rutile SnO2 (space group P42/mnm), Y on Sn's site, net spin 1 μB at charge 0 and 0 μB at charge -1
functional: HISS
remark: such values missed their lab check
effective phonon energy (charge 0, along the 0/-1 configuration coordinate): 27 meV
relaxation energy (charge -1, from the geometry of charge 0): 1.46 eV
Huang Rhys factor (charge -1, from the geometry of charge 0): 42
effective phonon energy (charge -1, along the 0/-1 configuration coordinate): 31 meV
emission width at 0 K (electron capture at charge 0): 0.55 eV